Simulation summary

Task: estimate the r2SCAN result for Ti8NbGa2SbH3 (space group P4/mmm) (remark: the magnetic order is undecided).
Answer: largest atomic moment 0.23 μB, magnetisation 0.11 T, size of the spin polarisation at Fermi level 4 % and lead of parallel spins over the best other order 3 meV per magnetic atom

Task: estimate the r2SCAN result for monoclinic Cu2LiO3 (space group Cc).
Answer: largest atomic moment 0.49 μB, magnetisation 0.00 T and lead of parallel spins over the best other order -62 meV per magnetic atom